DFT results

formula; space group; theory; remark; formation energy referenced to the I-42m phases of BaSrZr2O6 and BaSrTi2O6 [meV/atom]
tetragonal BaSrZrTiO6; I-4; MACE-MPA-0+D3(BJ) (machine-learned potential); doubtful: the cell and its end members may not have kept one structure; 8.995